Computed values

According to r2SCAN, a V_O–H complex near the a-Al2O3/bixbyite In2O3(001) interface (in bixbyite In2O3, 7.3 Å from interface 1) (remark: one site in one model; not checked against measurements) has a binding energy (positive if bound) relative to a free H atom (charge +1 before and after) of 3.01 eV and a binding energy (positive if bound) relative to a free H atom (Fermi level at the CBM of bixbyite In2O3) of 2.79 eV.
According to HISS, V_O with added H near the a-SiO2/a-InGaZnO4 interface (model 2) (depth in a-InGaZnO4 = 6.6 Å, relative to interface 1) (remark: one site in one model; a nearby site is lower; a lower state of another sort isn't counted; a lower structure may be missing; the passivant doesn't stay bonded at the defect; not checked against measurements) has a binding energy (positive if bound) relative to a free H atom (charge +2 before and after) of 3.14 eV.